DFT results

1. GaN in P63mc, Li on Ga's site at the perfect basal screw dislocation, Burgers vector 1/3⟨11-20⟩, line along ⟨11-20⟩, core structure: shuffle set, in the middle of a six-membered ring, one defect per 12.7 Å of line: r2SCAN distance from Li to its nearest atom (in the bulk, charge -2) 2.03 Å, Löwdin charge of Li (in the bulk, charge -2) 0.78 e
2. SiC in P6₃mc, Li_i at the C-terminated core of the 90° Shockley partial of a basal-plane dislocation, 4H polytype, Burgers vector 1/3⟨1-100⟩, line along ⟨11-20⟩, glide plane (0001), core structure: glide set, with the double-period reconstruction, one defect per 12.3 Å of line: r2SCAN distance from Li to its nearest atom (in the bulk, charge +1) 1.89 Å, Löwdin charge of Li (in the bulk, charge +1) 0.79 e